According to HSE06, Ir on Hf's site in monoclinic HfO2 in P21/c (net spin 1 μB at charge -4 and 0 μB at charge -5, in a metastable form at charge -4) (remark: it has rearranged away from the named sites; one charge is never the lowest (negative U); the host also self-traps holes; such values missed their lab check) has a free-to-bound emission linewidth at 0 K (hole capture in charge state -5) of 0.48 eV.